Simulation summary

[PBEsol on HSE06 geometries] SiO2 on Si(001) (model 2), O vacancy (charge 0; 0.2 Å into the amorphous SiO2 from the interface; nearest its centre are Si at 1.3 Å, Si at 1.4 Å and O at 2.3 Å) in a stack (remark: atoms' shifts narrowly missed their lab check; one small model of the interface): initial-state Si 2p core-level shift (CLS) in binding energy due to the defect for a single atom at 4.1 Å from its centre (lower in value of 2 inequivalent sites there) = -0.05 eV, defect-induced initial-state Si 2p binding-energy shift for one atom 4.1 Å from the defect center (higher-valued of 2 site types at that distance) = 0.12 eV, initial-state O 1s XPS shift produced by the defect at a single atomic site 4.1 Å from its center = -0.03 eV